Simulation summary

| formula | case | functional | remark | result |
|---|---|---|---|---|
| bond scission of adsorbed SiCl(CH$_3$)$_2$ that gives Si(CH$_3$)$_2$* and Cl* on iridium (111) | - | rev-vdW-DF2 | - | Si-Cl distance in the transition state (breaking bond) 2.56 Å; magnitude of the transition state's imaginary frequency (rigid slab) 81 cm-1; net Bader charge on the adsorbate in the transition state 0.49 e; zero-point correction to the forward barrier -0.02 eV |
| amorphous Al$_2$O$_3$ surface with an OH density of 7.2 nm⁻² | reaction triazole → C2H2N3* + H* (by N-H scission; triazole = 1,2,4-triazole), A = 1.11 nm² per cell | HSE06-D3(BJ)//r2SCAN+rVV10 | not checked against measurements; one patch of a glass that a learned potential made; other bonds change too; the slab has a lower form | reaction energy (from the separated reactants to the adsorbed products) -1.03 eV |
| ZnO | complex formed by Al replacing Zn and N replacing O (Al$_{Zn}$–N$_{O}$), charge 0, atom: Al with 1 N at 1.81 Å and 3 O at 1.81 Å, part of the defect | r2SCAN ΔSCF | such values missed their lab check, which had only other elements | core-level Al 2p binding-energy shift (relative to Al on Zn's site at charge +1) -1.15 eV; initial-state part of the Al 2p shift (relative to Al on Zn's site at charge +1) -1.00 eV; final-state (screening) part of the Al 2p shift (relative to Al on Zn's site at charge +1) -0.15 eV |
| the Σ3 (110) twist grain boundary in CsCl-type IrAl | - | RPBE | not checked against measurements | work of separation 2.60 J/m² |
| the aqueous conversion of [Ag(NH2OH)2(H2O)2]⁺ (seesaw, singlet, ligand bound by 2 amine N, protonated at O on N ×2) to [Ag(NH2OH)2(H2O)]⁺ (T-shaped, singlet, ligand bound by 2 amine N, protonated at O on N ×2) | balanced by liquid water; ligand, in any protonation state: hydroxylamine | ωB97M-V/SMD//B3LYP-D4 with 12 explicit outer waters and a learned potential's vibrations | not checked against measurements; unsure by about 10 kJ/mol | standard Gibbs energy change at 25 °C 19.0 kJ/mol |
| amorphous HfO$_2$ surface with an OH density of 6.7 nm⁻² | reaction O-H* + WF6 → O-WF5* + HF, 1.19 nm² periodic slab, gas held at 10 Pa | transition-state theory on ωB97M-V//r2SCAN+rVV10 | r2SCAN+rVV10 missed its lab check on sticking probabilities; a higher saddle may lie on the way; a lower path may exist; includes a rearrangement of the surface; one patch of a glass that a learned potential made | Arrhenius activation energy of the reaction from the adsorbed state (250 °C) 1.21 eV; log10 of the rate constant of the reaction from the adsorbed state in s⁻¹ (250 °C) 1.2 |
| NH$_3$-induced splitting of the Si–N bond in a water-solvated silicon nitride cluster (Si(NHSiH$_3$)$_2$(OH)-NHSiH$_3$) | with 3 extra explicit water molecules and 1 M etchant, via an associative route | ωB97M-V/SMD//B3LYP-D4 | this method missed its lab check; ωB97M-V's Si-N barriers are far below those from measured etch rates | gas-phase electronic part of the Gibbs energy barrier at 25 °C 66.8 kJ/mol; continuum solvation part of the Gibbs energy barrier at 25 °C -45.8 kJ/mol; zero-point part of the Gibbs energy barrier at 25 °C 13.5 kJ/mol; thermal enthalpy part of the Gibbs energy barrier at 25 °C -1.2 kJ/mol; entropic (-TΔS) part of the Gibbs energy barrier at 25 °C 56.1 kJ/mol |
| TiN | C$_{i}$ diffusion, path: the lowest for long-range travel | RPBE | not checked against measurements | migration barrier 1.70 eV; migration volume (positive if pressure raises the barrier) -1.5 Å³; slope of the migration barrier with tensile biaxial strain in the (001) plane (minimum over orientations) 25 meV/%; slope of the migration barrier with tensile biaxial strain in the (001) plane (maximum over orientations) 44 meV/%; slope of the migration barrier with tensile strain under uniaxial stress along [100] (minimum over orientations) 10 meV/%; slope of the migration barrier with tensile strain under uniaxial stress along [100] (maximum over orientations) 26 meV/% |